Simulation summary

hexagonal AgPd₂Zn₆ (#189) | rev-vdW-DF2 | volume: 14.9 Å³/atom
hexagonal Bi₂CdRb₂Zn (#187) | PET-MAD-S 1.6+D3(BJ) (machine-learned potential) | formation energy: -0.37 eV/atom
monoclinic AlGaO3 (C2/m) | HSE06 hybrid DFT (remark: doubtful: it includes the strain energy of another functional's geometry) | energy of mixing from Ga2O3 and Al2O3 in the C2/m structure: 18.08 meV/atom
monoclinic B₂BaMgO₆Sr (#8) | r2SCAN+D3(BJ) | mean electron effective mass: 1.18 m_e